Relaxed structures from a DFT study of interstitial H at the Sb core of the 30° Shockley partial in AlSb (F-43m)

They can include metastable forms and reference structures, such as a clean host or a free molecule. Learned potentials proposed many of the starting structures, and made any amorphous part.

The defect in the dipole's cell (Al288HSb288, charge -3), relaxed in r2SCAN:
577
Lattice="23.3494 -21.4254 1.0394 22.1577 21.4254 -0.9375 0 0 17.4789" pbc="T T T"
Sb 13.633 10.268 -0.379
Al 31.308 11.18 -0.355
Al 13.648 7.578 -0.313
Sb 28.808 10.239 -0.256
Al 16.171 11.141 -0.252
Sb 18.748 6.681 -0.198
Sb 26.328 6.67 -0.181
Al 21.273 7.561 -0.171
Al 28.84 7.568 -0.246
Sb 21.244 10.237 -0.188
Al 23.769 11.127 -0.19
Sb 16.188 13.821 -0.228
Sb 23.77 13.801 -0.154
Al 18.727 14.7 -0.156
Al 26.293 14.699 -0.199
Sb 23.888 3.1 -0.088
Al 18.814 4.003 -0.125
Al 26.398 3.997 -0.118
Sb 18.785 17.375 -0.067
Sb 26.319 17.37 -0.115
Al 24.018 0.426 0.037
Al 21.325 18.277 -0.044
Sb 13.978 -0.455 0.063
Al 14.09 -3.127 0.226
Sb 11.595 -4.037 0.34
Al 29.269 -3.129 0.261
Sb 31.915 -7.571 0.443
Al 11.647 -6.699 0.408
Sb 34.462 -3.913 0.421
Al 34.445 -6.618 0.536
Sb 9.136 -7.589 0.608
Al 6.671 -3.12 0.757
Al 37.022 -3.065 0.911
Al 4.346 0.478 1.028
Sb 6.782 -0.476 1.186
Sb 44.868 -0.467 1.168
Al 42.382 0.447 1.23
Sb 37.184 -0.403 1.362
Sb 4.668 3.137 1.374
Al 7.26 3.977 1.611
Al 37.586 4.087 1.613
Sb 7.272 6.666 1.609
Sb 37.628 6.75 1.645
Sb 35.079 3.259 1.803
Al 9.821 7.54 1.759
Al 32.596 7.632 1.787
Sb 32.577 10.29 1.799
Al 12.353 11.171 1.783
Sb 12.48 3.098 1.913
Sb 14.936 6.69 1.898
Sb 30.106 6.68 1.929
Sb 17.443 10.25 1.945
Al 27.547 11.129 1.939
Al 14.997 4.008 1.995
Al 30.167 4.005 2.001
Sb 22.544 6.668 2.021
Al 17.466 7.571 1.975
Al 25.062 7.56 2.005
Sb 25.029 10.232 1.99
Al 19.975 11.131 1.995
Sb 19.984 13.808 2.03
Sb 27.538 13.796 1.971
Al 22.515 14.7 2.042
Sb 32.738 -0.458 2.119
Sb 20.097 3.11 2.078
Sb 27.664 3.102 2.071
Al 22.613 3.994 2.086
Sb 22.56 17.374 2.131
Al 25.089 18.288 2.096
Sb 10.292 -0.489 2.167
Sb 17.74 -0.451 2.218
Sb 25.308 -0.473 2.224
Al 20.24 0.437 2.212
Al 27.815 0.428 2.185
Al 12.748 0.444 2.257
Sb 20.409 -18.299 2.402
Al 22.941 -17.405 2.382
Sb 15.359 -4.02 2.413
Sb 22.931 -4.027 2.371
Al 17.86 -3.123 2.357
Al 25.453 -3.146 2.387
Sb 23.008 -14.726 2.46
Al 17.985 -13.802 2.503
Al 25.544 -13.846 2.493
Sb 25.56 -11.165 2.508
Sb 17.985 -11.132 2.518
Al 20.505 -10.253 2.485
Sb 20.475 -7.58 2.454
Sb 28.081 -7.608 2.527
Al 15.418 -6.688 2.493
Al 22.997 -6.702 2.454
Sb 30.564 -4.022 2.489
Al 10.358 -3.143 2.543
Al 33.088 -3.082 2.537
Al 12.939 -10.255 2.607
Al 28.098 -10.291 2.583
Sb 12.913 -7.594 2.579
Al 30.609 -6.701 2.602
Al 35.049 0.721 2.613
Sb 33.179 -11.184 2.728
Sb 35.717 -7.556 2.754
Al 7.893 -6.721 2.829
Sb 7.881 -4.066 2.899
Al 38.266 -6.7 2.986
Sb 38.318 -4.02 3.071
Al 40.881 -3.144 3.167
Sb 3.071 -0.454 3.189
Al 0.584 0.446 3.289
Sb 41.133 -0.473 3.396
Al 8.157 0.331 3.516
Al 38.643 0.402 3.5
Sb 38.808 3.103 3.747
Sb 8.515 3.021 3.795
Al 36.371 7.644 3.841
Al 11.091 3.884 4.046
Al 33.877 4.186 3.996
Sb 11.089 6.601 3.97
Sb 33.839 6.824 3.978
Sb 13.619 10.245 3.992
Al 31.321 11.146 4.01
Al 13.617 7.545 4.059
Al 28.843 7.57 4.119
Sb 28.809 10.238 4.111
Al 16.156 11.133 4.119
Sb 16.173 13.818 4.145
Sb 16.29 3.112 4.205
Sb 31.436 3.106 4.172
Al 18.809 3.999 4.247
Al 26.395 3.992 4.249
Sb 18.744 6.676 4.172
Sb 26.331 6.666 4.186
Al 21.269 7.558 4.2
Sb 21.241 10.232 4.18
Al 23.765 11.123 4.18
Sb 23.766 13.795 4.215
Al 18.714 14.697 4.218
Al 26.288 14.696 4.172
Al 31.523 0.409 4.329
Sb 23.887 3.098 4.28
Sb 18.764 17.374 4.315
Sb 26.318 17.363 4.252
Al 21.304 18.277 4.331
Sb 21.522 -0.46 4.406
Sb 29.026 -0.47 4.413
Al 16.468 0.437 4.392
Al 24.03 0.424 4.394
Al 21.648 -3.133 4.54
Sb 13.984 -0.461 4.465
Sb 24.184 -18.301 4.564
Al 19.157 -17.402 4.604
Al 26.739 -17.413 4.605
Al 19.202 -6.687 4.632
Sb 19.136 -4.015 4.552
Sb 26.736 -4.044 4.598
Al 14.088 -3.134 4.595
Al 29.257 -3.133 4.639
Sb 19.226 -14.721 4.673
Sb 26.804 -14.731 4.685
Al 21.751 -13.835 4.652
Sb 21.762 -11.156 4.671
Al 24.292 -10.277 4.689
Al 16.721 -10.239 4.707
Sb 16.688 -7.572 4.677
Sb 24.268 -7.599 4.652
Al 26.798 -6.722 4.697
Sb 11.606 -4.057 4.73
Al 29.355 -13.868 4.821
Sb 29.376 -11.176 4.79
Sb 14.205 -11.121 4.785
Sb 31.918 -7.57 4.813
Al 11.657 -6.711 4.774
Sb 34.478 -3.913 4.787
Al 31.911 -10.269 4.89
Al 34.45 -6.62 4.904
Sb 9.153 -7.624 4.978
Al 6.674 -3.13 5.141
Al 35.106 0.723 5.228
Al 37.059 -3.1 5.26
Al 4.306 0.434 5.418
Sb 6.751 -0.493 5.593
Sb 44.805 -0.465 5.556
Al 42.315 0.445 5.633
Sb 37.415 -0.471 5.711
Sb 4.641 3.101 5.747
Al 37.61 4.091 5.947
Al 7.234 3.912 5.965
Sb 7.269 6.617 5.975
Sb 37.634 6.754 6.003
Sb 35.121 3.239 6.127
Al 9.81 7.514 6.126
Al 32.593 7.633 6.192
Sb 32.58 10.284 6.186
Al 12.345 11.16 6.152
Sb 10.213 -0.579 6.333
Sb 12.444 3.031 6.272
Al 30.157 4.008 6.338
Sb 14.918 6.664 6.264
Sb 30.101 6.682 6.298
Al 17.449 7.554 6.341
Sb 17.433 10.235 6.311
Al 27.543 11.119 6.307
Sb 27.532 13.782 6.338
Sb 20.097 3.108 6.447
Sb 27.656 3.101 6.439
Al 14.955 3.977 6.355
Sb 22.543 6.664 6.389
Al 25.062 7.553 6.371
Sb 25.025 10.224 6.358
Al 19.966 11.118 6.362
Sb 19.977 13.793 6.395
Al 22.505 14.688 6.408
Sb 32.958 -0.396 6.474
Al 22.613 3.99 6.456
Sb 22.547 17.36 6.492
Al 25.074 18.269 6.458
Sb 17.751 -0.453 6.589
Sb 25.277 -0.477 6.605
Al 12.632 0.352 6.637
Al 20.249 0.435 6.579
Al 27.773 0.427 6.58
Sb 22.924 -4.029 6.742
Al 17.86 -3.125 6.729
Sb 20.394 -18.3 6.778
Al 22.931 -17.406 6.762
Sb 23.005 -14.727 6.835
Sb 20.47 -7.58 6.824
Al 22.992 -6.703 6.825
Sb 15.36 -4.021 6.787
Al 25.445 -3.148 6.759
Al 17.989 -13.798 6.868
Al 25.545 -13.849 6.874
Sb 25.563 -11.166 6.884
Sb 17.983 -11.129 6.886
Al 20.503 -10.252 6.855
Sb 28.091 -7.606 6.902
Al 15.418 -6.687 6.865
Sb 30.589 -4.001 6.855
Al 10.37 -3.122 6.938
Al 33.119 -3.047 6.896
Al 12.939 -10.253 6.984
Al 28.103 -10.295 6.966
Sb 12.914 -7.595 6.957
Al 30.62 -6.687 6.972
Sb 33.173 -11.204 7.096
Sb 35.709 -7.564 7.126
Al 7.89 -6.744 7.183
Sb 7.9 -4.107 7.255
Al 38.254 -6.702 7.366
Sb 38.295 -4.019 7.468
Al 40.854 -3.136 7.548
Sb 3.02 -0.479 7.56
Al 0.564 0.446 7.649
Sb 41.033 -0.457 7.812
Al 8.223 0.241 7.875
Al 38.537 0.481 7.956
Sb 8.527 2.954 8.144
Sb 38.787 3.156 8.131
Al 36.372 7.621 8.209
Al 33.873 4.06 8.343
Sb 11.087 6.583 8.336
Sb 33.862 6.73 8.342
Al 11.084 3.864 8.401
Al 13.611 7.535 8.425
Sb 13.615 10.236 8.359
Al 31.314 11.146 8.378
Sb 31.398 3.131 8.532
Sb 18.739 6.671 8.538
Al 28.838 7.559 8.491
Sb 21.233 10.225 8.549
Sb 28.806 10.227 8.48
Al 16.154 11.121 8.486
Al 23.758 11.112 8.548
Sb 16.175 13.804 8.51
Al 26.275 14.679 8.537
Al 31.603 0.467 8.616
Sb 16.28 3.106 8.564
Al 18.799 3.994 8.611
Al 26.397 3.993 8.621
Sb 26.326 6.664 8.557
Al 21.264 7.551 8.567
Sb 23.754 13.782 8.582
Al 18.714 14.689 8.581
Sb 26.299 17.338 8.613
Sb 29.096 -0.46 8.748
Sb 23.888 3.097 8.651
Sb 18.768 17.365 8.672
Al 21.304 18.269 8.693
Sb 13.986 -0.469 8.817
Sb 21.512 -0.463 8.783
Al 16.464 0.433 8.756
Al 24.015 0.423 8.775
Sb 24.185 -18.306 8.936
Sb 19.132 -4.019 8.925
Al 21.644 -3.135 8.912
Al 19.154 -17.394 8.982
Al 26.748 -17.437 8.987
Sb 19.222 -14.714 9.045
Al 21.748 -13.831 9.025
Sb 21.762 -11.152 9.041
Sb 24.27 -7.595 9.021
Al 19.197 -6.69 9.005
Sb 26.743 -4.037 8.965
Al 14.086 -3.135 8.97
Al 29.268 -3.129 9.001
Sb 26.809 -14.752 9.061
Al 24.292 -10.274 9.06
Al 16.715 -10.247 9.078
Sb 16.683 -7.578 9.05
Al 26.801 -6.717 9.066
Sb 11.61 -4.07 9.11
Al 29.37 -13.919 9.203
Sb 29.381 -11.214 9.166
Sb 14.201 -11.139 9.157
Sb 31.913 -7.58 9.183
Al 11.655 -6.716 9.155
Sb 34.46 -3.917 9.162
Al 31.907 -10.281 9.256
Sb 9.153 -7.637 9.335
Al 34.442 -6.624 9.276
Al 6.64 -3.13 9.438
Al 37.02 -3.067 9.651
Al 4.368 0.364 9.73
Sb 44.822 -0.476 9.916
Sb 6.798 -0.552 9.976
Al 42.351 0.448 9.977
Sb 37.187 -0.405 10.104
Sb 4.662 3.044 10.118
Al 7.271 3.805 10.339
Al 37.584 4.088 10.354
Sb 7.289 6.541 10.363
Sb 37.625 6.751 10.385
Sb 35.077 3.26 10.545
Al 9.811 7.506 10.489
Al 32.596 7.629 10.531
Sb 32.577 10.285 10.548
Al 12.345 11.157 10.518
Sb 12.45 3.033 10.638
Sb 14.922 6.666 10.631
Al 14.958 3.977 10.717
Al 30.167 4.004 10.741
Sb 30.105 6.679 10.67
Al 25.058 7.549 10.742
Al 17.452 7.556 10.709
Sb 17.434 10.237 10.683
Sb 25.021 10.218 10.727
Al 19.965 11.12 10.732
Al 27.54 11.11 10.673
Sb 27.53 13.77 10.7
Sb 10.182 -0.535 10.751
Sb 20.092 3.107 10.812
Sb 27.663 3.101 10.811
Al 22.609 3.989 10.823
Sb 22.54 6.662 10.758
Sb 19.973 13.797 10.767
Al 22.502 14.687 10.775
Al 25.067 18.266 10.814
Sb 32.738 -0.459 10.858
Al 27.813 0.428 10.924
Sb 22.54 17.361 10.863
Sb 17.744 -0.453 10.959
Sb 25.306 -0.471 10.963
Al 12.643 0.344 10.98
Al 20.241 0.434 10.953
Sb 20.404 -18.299 11.146
Al 22.937 -17.406 11.129
Sb 22.929 -4.025 11.11
Al 17.859 -3.125 11.102
Al 25.451 -3.144 11.126
Sb 23.007 -14.727 11.204
Al 25.547 -13.854 11.24
Al 17.982 -13.802 11.243
Al 20.501 -10.252 11.225
Sb 20.471 -7.579 11.193
Al 15.416 -6.689 11.238
Al 22.993 -6.7 11.194
Sb 15.36 -4.022 11.16
Sb 30.563 -4.025 11.228
Sb 25.561 -11.172 11.252
Sb 17.981 -11.131 11.258
Al 28.103 -10.309 11.329
Sb 12.913 -7.601 11.333
Sb 28.083 -7.621 11.269
Al 30.608 -6.706 11.341
Al 10.365 -3.11 11.291
Al 33.087 -3.084 11.277
Al 12.938 -10.259 11.355
Al 35.05 0.72 11.354
Sb 33.172 -11.21 11.462
Sb 35.713 -7.567 11.492
Al 7.897 -6.778 11.538
Sb 7.903 -4.15 11.541
Al 38.261 -6.706 11.725
Sb 38.315 -4.026 11.812
Al 40.878 -3.148 11.91
Sb 3.02 -0.473 11.896
Al 0.553 0.443 12.021
Sb 41.129 -0.478 12.151
Al 38.64 0.4 12.248
Sb 38.805 3.102 12.488
Sb 8.629 2.995 12.607
Al 36.37 7.642 12.584
Al 33.876 4.186 12.739
Sb 11.117 6.641 12.706
Sb 33.837 6.825 12.725
Sb 13.629 10.26 12.729
Al 11.15 3.945 12.776
Al 13.64 7.567 12.793
Al 31.318 11.148 12.758
Al 9.024 0.327 12.947
Sb 16.285 3.112 12.931
Sb 31.434 3.106 12.913
Sb 18.741 6.672 12.907
Sb 26.33 6.666 12.926
Al 21.266 7.55 12.937
Al 28.842 7.569 12.86
Sb 21.233 10.223 12.918
Sb 28.807 10.236 12.851
Al 16.164 11.141 12.858
Al 23.757 11.106 12.916
Sb 16.178 13.824 12.884
Sb 23.747 13.773 12.949
Al 26.267 14.651 12.899
Sb 23.885 3.099 13.018
Al 18.805 3.996 12.98
Al 26.394 3.992 12.989
Al 18.719 14.699 12.958
Sb 26.27 17.309 12.971
Sb 21.523 -0.459 13.148
Al 16.472 0.44 13.13
Al 24.03 0.426 13.135
Al 31.522 0.409 13.068
Sb 18.769 17.375 13.056
Al 21.311 18.276 13.07
Sb 13.992 -0.466 13.171
Sb 29.025 -0.469 13.152
Sb 24.193 -18.309 13.306
Al 19.153 -17.402 13.345
Al 26.763 -17.443 13.332
Sb 19.138 -4.015 13.295
Sb 26.735 -4.043 13.335
Al 14.091 -3.133 13.344
Al 21.65 -3.131 13.281
Sb 26.812 -14.756 13.426
Sb 19.223 -14.722 13.413
Al 21.747 -13.834 13.392
Sb 21.76 -11.155 13.41
Al 24.289 -10.275 13.425
Al 16.72 -10.239 13.449
Sb 16.688 -7.573 13.421
Sb 24.266 -7.597 13.389
Al 19.202 -6.687 13.375
Al 26.797 -6.72 13.431
Al 29.256 -3.133 13.377
Sb 29.385 -11.219 13.529
Sb 14.205 -11.124 13.531
Sb 31.917 -7.579 13.55
Al 11.648 -6.719 13.526
Sb 11.607 -4.065 13.459
Sb 34.477 -3.916 13.526
Al 29.377 -13.927 13.557
Al 31.91 -10.281 13.622
Al 34.448 -6.625 13.641
Sb 9.142 -7.622 13.723
Al 6.64 -3.306 13.734
Sb 6.697 -0.645 13.856
Al 37.058 -3.102 14.001
Al 35.105 0.721 13.97
Al 4.292 0.452 14.068
Sb 44.821 -0.468 14.31
Al 42.326 0.443 14.384
Sb 37.412 -0.474 14.456
Sb 4.697 3.093 14.486
Al 7.312 3.872 14.742
Al 37.609 4.089 14.687
Sb 7.293 6.589 14.74
Sb 37.635 6.75 14.743
Sb 35.12 3.237 14.868
Al 9.824 7.53 14.862
Al 32.591 7.641 14.937
Sb 32.576 10.295 14.937
Al 12.352 11.168 14.89
Sb 12.479 3.095 15.018
Sb 14.937 6.687 15.003
Sb 30.1 6.685 15.04
Al 27.547 11.124 15.048
Al 14.996 4.003 15.095
Al 30.157 4.01 15.078
Sb 22.544 6.667 15.128
Al 17.466 7.568 15.08
Al 25.063 7.557 15.111
Sb 17.444 10.247 15.051
Sb 25.028 10.229 15.098
Al 19.976 11.126 15.102
Sb 19.987 13.802 15.136
Sb 27.533 13.792 15.077
Al 22.517 14.693 15.147
Sb 32.957 -0.397 15.213
Sb 20.097 3.111 15.184
Sb 27.655 3.103 15.18
Al 22.614 3.993 15.195
Sb 22.566 17.369 15.232
Al 25.099 18.269 15.194
Sb 10.238 -0.488 15.263
Sb 17.752 -0.451 15.329
Sb 25.279 -0.475 15.345
Al 12.714 0.427 15.327
Al 20.252 0.438 15.321
Al 27.774 0.429 15.32
Sb 20.397 -18.301 15.517
Al 22.934 -17.408 15.495
Sb 15.364 -4.021 15.53
Sb 22.927 -4.028 15.481
Al 17.865 -3.123 15.471
Al 25.447 -3.146 15.497
H 7.018 -0.548 15.548
Sb 23.005 -14.728 15.572
Al 17.989 -13.8 15.608
Al 25.543 -13.847 15.599
Sb 25.563 -11.165 15.615
Sb 17.985 -11.131 15.626
Al 20.503 -10.252 15.594
Sb 20.473 -7.58 15.563
Sb 28.092 -7.604 15.631
Al 15.42 -6.689 15.608
Al 22.994 -6.701 15.563
Sb 30.589 -4.002 15.592
Al 10.344 -3.143 15.623
Al 33.118 -3.048 15.634
Al 12.938 -10.255 15.729
Al 28.104 -10.293 15.685
Sb 12.914 -7.595 15.703
Al 30.621 -6.688 15.706
Sb 33.177 -11.193 15.834
Sb 35.712 -7.557 15.865
Al 7.883 -6.708 15.922
Sb 7.854 -4.046 15.97
Al 38.259 -6.697 16.106
Sb 38.3 -4.015 16.208
Al 40.861 -3.134 16.289
Sb 3.123 -0.472 16.286
Al 0.632 0.441 16.378
Sb 41.041 -0.456 16.558
Al 38.542 0.48 16.699
Sb 38.789 3.156 16.87
Al 36.374 7.618 16.948
Sb 8.63 3.046 17.004
Al 33.872 4.06 17.082
Sb 11.123 6.662 17.081
Sb 33.863 6.729 17.081
Al 11.159 3.97 17.16
Sb 16.294 3.119 17.311
Sb 31.397 3.131 17.271
Al 8.97 0.384 17.419
Al 31.602 0.467 17.355
Sb 21.515 -0.461 17.524
Sb 29.097 -0.46 17.487
Al 16.47 0.444 17.492
Sb 24.2 -18.305 17.666
Al 19.156 -17.395 17.719
Al 26.754 -17.418 17.698
Al 19.202 -6.691 17.744
Sb 19.138 -4.019 17.664
Sb 26.744 -4.036 17.702
Al 21.649 -3.134 17.652
Sb 19.223 -14.716 17.784
Sb 26.81 -14.735 17.786
Al 21.749 -13.831 17.761
Sb 21.764 -11.152 17.779
Al 24.293 -10.272 17.794
Al 16.718 -10.249 17.818
Sb 16.688 -7.58 17.789
Sb 24.272 -7.593 17.757
Al 26.803 -6.715 17.798
Al 29.361 -13.873 17.915
Sb 29.378 -11.18 17.891
Sb 14.205 -11.143 17.896
Al 31.911 -10.269 17.994
